compound	symmetry	theory	computed electronic band gap [eV]
Mg$_{3}$HfZr$_{2}$Ni$_{6}$	Immm, orthorhombic	HISS	0.00
Zn$_{2}$SnSiN$_{4}$	I$\bar{4}$, tetragonal	DD-RSH-CAM	3.26